Computed values

| crystal | space group | system | method | remark | theoretical VBM–CBM gap [eV] | experiment |
|---|---|---|---|---|---|---|
| ZrWCoSi2 | I-4m2 | +3% biaxial strain in the (001) plane | PBEsol+DMFT | - | 0.00 | - |
| ordered PbGe0.5Si0.5 | R3m | - | BEEF-vdW | - | 0.00 | - |
| NbAg3 | P4/nmm | -1.5% uniaxial strain along [001] | HSE06 | - | 0.00 | - |
| HfAg3KTe4 | P-43m | - | HSE06 | - | 2.28 | - |
| Ga4AgCuPt2 | Pm | on the lattice of Pt2AgAuGa4 | HSE12s | - | 0.00 | - |
| Zn2Rh4TiGe | I4mm | - | r2SCAN | - | 0.00 | - |
| ordered In0.5Ga0.5As | Imma | - | HSE06 | - | 0.00 | In0.5Ga0.5As (alloy, F-43m): band gap = 0.81 eV |
| CuMo | Pmma | on the lattice of MoIr | optB86b-vdW | - | 0.00 | - |
| Cu7AgO4 | C2/m | - | PBEsol0 | - | 2.57 | - |
| Ni3Nb | Pmmn | - | HSE06 | - | 0.00 | - |
| AuLaSe | P4/nmm | - | sX-LDA | doubtful: the gap is so narrow that the bands may be crossed or inverted | 0.02 | - |
| ordered MnSi0.5Ge0.5 | P21 | +0.8% biaxial strain in the (001) plane | r2SCAN | - | 0.00 | - |